Calculated properties

When triclinic AlGaMgSeS2Te (P1) (+1.6% biaxial strain in the (001) plane) is calculated with DFT-PBEsol, the energy relative to the unstrained structure is 1.510 meV/atom and the mean biaxial stress (tension positive) is 0.597 GPa.

When monoclinic Bi2SSe2 (C2/m) is calculated with DFT (LDA), the cell volume per atom is 26.9 Å^3/atom.

When K3RbSn2As4 (Cm) is calculated with RS-DDH, the calculated energy band gap is 1.77 eV.

We ran PET-MAD-S 1.6+D3(BJ) (machine-learned potential) on monoclinic ScSbSeTe2 (C2/m) (remark: without LO-TO splitting) and found that its highest phonon wavenumber at q = 0 (without LO–TO splitting) is 249 cm-1.

We ran DFT-HSE06 on orthorhombic Pb3BaS4 (Cmmm) (+1.6% uniaxial strain along [010]) and found that its calculated min. direct gap is 1.423 eV.

When monoclinic ordered Cd0.5Hg0.5Te0.5Se0.5 (Cm) is calculated with mTASK, the conduction-band effective mass is 0.07 m_0.

When LiAgSe (F-43m) is calculated with DFT (LDA), the formation enthalpy is -0.57 eV atom⁻¹.

When tetragonal ordered PdAl0.5Ga0.5 (P4/mmm) is calculated with MS-PBEl, the cell volume per atom is 14.2 Å^3/atom.

When tetragonal AgSr2LiO4 (P4/mmm) is calculated with AM05, the incompressibility is 92 GPa.

When 1T-hafnium(IV) selenide (P-3m1) is calculated with rev-vdW-DF2, the cell volume per atom is 25.1 Å^3/atom.

When orthorhombic CuV3 (Cmmm) (at 5 GPa) is calculated with DFT-HSE06 (remark: without LO-TO splitting), the highest phonon wavenumber at q = 0 (without LO–TO splitting) is 268 cm-1.

When tetragonal Au2Mn (I4/mmm) is calculated with BLYP, the formation enthalpy is -0.14 eV atom⁻¹.

When hexagonal V3Ta2HfN6 (P-6m2) is calculated with DFT-r2SCAN, the room-temperature resistivity is 35.9 uOhm cm.

We ran DFT-r2SCAN on tetragonal Al3Co4Ge (P4/mmm) and found that its electronic DOS in a window of about ±0.2 eV centered on the Fermi energy is 0.339 states/eV per atom, its spin polarization P close to the Fermi level is 55.68 % and its maximum spin magnetic moment on a single atom is 0.792 Bohr magnetons.

When InGa3P3Sb (P3m1) is calculated with optPBE-vdW, the C44 is 28.37 GPa, the Hill-averaged Poisson ratio is 0.258, the hardness (Vickers, empirical estimate) is 5.044 GPa, the longitudinal wave speed c_L in a polycrystal is 4.761 km/s, the shear sound speed (polycrystalline) is 2.719 km/s and the Debye temperature Θ_D from the average sound velocity is 308.7 K.

When Ag3ZrF7 (Cm) is calculated with DFT-PBEsol, the static dielectric constant κ is 13.3.

We ran SevenNet-l3i5 (machine-learned potential) on NaLiZnTe2 (P3m1) and found that its G_VRH is 10.14 GPa, its aggregate Young's modulus Y (VRH) is 26.76 GPa, its C11 is 48.27 GPa, its C12 is 22.50 GPa, its C13 is 11.99 GPa and its C33 is 37.16 GPa.

When monoclinic ordered MgGeAs1.5P0.5 (C2) is calculated with DFT-HSE06, the calculated energy band gap is 1.79 eV.

We ran SevenNet-l3i5 (machine-learned potential) on Lu2PtO2 (I4/mmm) (remark: without LO-TO splitting) and found that its highest phonon wavenumber at q = 0 (without LO–TO splitting) is 561 cm-1.

We ran DFT-PBEsol on rhombohedral HfBi2CdO6 (R3) and found that its cell volume per atom is 14.5 Å^3/atom.

We ran DFT-PBEsol on cubic AlCa3O (Pm-3m) (+1% uniaxial strain along [110], other dimensions held) and found that its electronic DOS in a window of about ±0.2 eV centered on the Fermi energy is 0.711 states/eV per atom, its energy relative to the unstrained structure is 0.722 meV/atom and its uniaxial stress (tension positive) is 1.074 GPa.

We ran DFT-PBEsol on trigonal Mo3TiCN3 (P3m1) and found that its room-temperature resistivity is 64.4 uOhm cm.

We ran DFT-PBEsol on rhombohedral ordered Si0.5Ge0.5 (R-3m) (-1.5% biaxial strain in the (0001) plane) and found that its energy relative to the unstrained structure is 6.006 meV/atom and its mean biaxial stress (tension positive) is -3.086 GPa.

When rhombohedral LaCaSe2 (R-3m) is calculated with DFT-PBEsol, the C13 is 48.77 GPa, the C33 is 91.07 GPa, the C44 is 52.02 GPa, the unscreened plasma energy averaged over polarisation directions is 3.909 eV, the intraband plasma energy for polarisation parallel to the basal plane is 4.068 eV and the unscreened plasma frequency along c is 3.572 eV.

We ran vdW-DF3-opt1 on rhombohedral ordered Rb2Se0.5Te0.5 (R-3m) and found that its C33 is 22.75 GPa, its C44 is 6.41 GPa, its Hill-averaged Poisson ratio is 0.327, its longitudinal wave speed c_L in a polycrystal is 2.611 km/s, its shear sound speed (polycrystalline) is 1.325 km/s and its Debye temperature Θ_D from the average sound velocity is 124.0 K.

When tetragonal PdHfMg (P4/nmm) is calculated with optB88-vdW, the electronic DOS in a window of about ±0.2 eV centered on the Fermi energy is 0.542 states/eV per atom.

We ran DFT-r2SCAN on In4NAs2Sb (P3m1) and found that its frequency of the lowest Γ-point optical mode (negative values denote imaginary frequencies) is 28.24 cm-1.

When ZrSnPtS6 (P3m1) (+2.25% shear strain between [1-100] and [0001]) is calculated with rev-vdW-DF2, the energy relative to the unstrained structure is 0.427 meV/atom and the shearing stress (τ) is 0.273 GPa.

We ran DFT-PBEsol on CsTlZrF6 (P312) and found that its cell volume per atom is 23.8 Å^3/atom.

Experiment gives PtS (tetragonal, B17, P42/mmc) a band gap of 0.64 eV (polycrystal, thermal gap, p-type). We ran TPSSh on PtS (P42/m) and found that its calculated min. direct gap is 1.072 eV.

We ran DFT-HSE06 on tetragonal PtLa2CaSr (P4/mmm) and found that its calculated energy band gap is 0.00 eV.

When monoclinic HfTiZrS6 (Cm) is calculated with HSE06+D3(BJ), the formation enthalpy is -1.76 eV atom⁻¹.